Simulation summary

## polar orthorhombic hafnium oxide (#29), substitutional Pd on the Hf site (Pd_Hf), optimal growth conditions for doping, Pd at -0.08 eV and Hf at -9.15 eV on a chemical-potential scale where the pure elements are 0
r2SCAN with HSE06 band edges results
remark: not checked against measurements
defect formation energy ΔHD,q (q = +2, EF = EV): 1.12 eV
defect formation energy ΔHD,q (q = +1, EF = EV): 1.30 eV
defect formation energy ΔHD,q (q = 0, EF = EV): 2.11 eV
defect formation energy ΔHD,q (q = -1, EF = EV): 4.22 eV
defect formation energy ΔHD,q (q = -2, EF = EV): 7.12 eV
defect formation energy ΔHD,q (q = -3, EF = EV): 11.03 eV

## w-aluminum nitride, substitutional W on the Al site (W_Al), optimal growth conditions for doping, W at 0 eV and Al at -2.23 eV on a chemical-potential scale where the pure elements are 0
r2SCAN with HSE06 band edges results
remark: not checked against measurements
defect formation energy ΔHD,q (q = +2, EF = EV): -2.05 eV
defect formation energy ΔHD,q (q = +1, EF = EV): 0.28 eV
defect formation energy ΔHD,q (q = 0, EF = EV): 4.46 eV
defect formation energy ΔHD,q (q = -1, EF = EV): 9.16 eV
defect formation energy ΔHD,q (q = -2, EF = EV): 14.32 eV
E_form (EF at midgap): 3.07 eV